DFT results

According to PBEsol, the O interstitial at the (011) twin boundary of C54-type TiSi$_{2}$ (one solute atom per 1.13 nm², with a the shortest axis and c the longest) (remark: not checked against measurements) has a segregation energy from an interstitial site in bulk TiSi2 (negative if bound) (most stable site) of -0.72 eV.